First-principles data

formula, space group, theory, film extinction coefficient at 193 nm, optical constant n of the film at a wavelength of 193 nm
In4SbS8, F-43m, "r2SCAN+rVV10, with independent particles", 2.09, 2.20